[Sc(C5H7O2)(H2O)5]²⁺ in aqueous solution (capped trigonal prismatic, singlet, ligand bound by 2 carbonyl O; ligand, in any protonation state: acetylacetonate) was studied in ωB97M-V/SMD//B3LYP-D4 with no outer waters, where its partial charge on Sc from IAO population analysis equals 1.45 e, its intrinsic atomic orbital charge on the acetylacetonate ligand equals -0.37 e, its IAO charge per coordinated H2O (avg.) equals 0.18 e and its highest IAO charge on any H atom equals 0.441 e.
[ScF2(H2O)4]+ in aqueous media (octahedral coordination, spin singlet) was studied in ωB97M-V/SMD//B3LYP-D4 with no outer waters, where its partial charge on Sc from IAO population analysis equals 1.50 e, its IAO charge per coordinated F (avg.) equals -0.61 e, its IAO charge per coordinated H2O (avg.) equals 0.18 e and its highest IAO charge on any H atom equals 0.444 e.
Within ωB97M-V/SMD//B3LYP-D4 with no outer waters, [ScF6]3- (solvent: water) (octahedral coordination, spin singlet) is found to have a partial charge on Sc from IAO population analysis of 1.38 e and an IAO charge per coordinated F (avg.) of -0.73 e.
[Sc(C2H5O7P2)(OH)(H2O)3]⁻(aq) (distorted octahedral, singlet, ligand bound by 2 phosphoryl O, protonated at alcohol O and phosphoryl O; ligand, in any protonation state: 1-hydroxyethane-1,1-diphosphonate) was studied in ωB97M-V/SMD//B3LYP-D4 with no outer waters, where its partial charge on Sc from IAO population analysis equals 1.32 e, its intrinsic atomic orbital charge on the 1-hydroxyethane-1,1-diphosphonate ligand equals -2.21 e, its IAO charge per coordinated H2O (avg.) equals 0.14 e, its IAO partial charge of the OH ligand equals -0.52 e and its highest IAO charge on any H atom equals 0.438 e.
Within ωB97M-V/SMD//B3LYP-D4 with no outer waters, aqueous [Sc(SO4)(H2O)5]⁺ (pentagonal bipyramidal, singlet, ligand bound by 2 sulfuryl O; ligand, in any protonation state: sulfate) is found to have a partial charge on Sc from IAO population analysis of 1.43 e, an IAO-derived net charge of bound SO4 of -1.42 e, an IAO charge per coordinated H2O (avg.) of 0.20 e and a highest IAO charge on any H atom of 0.447 e.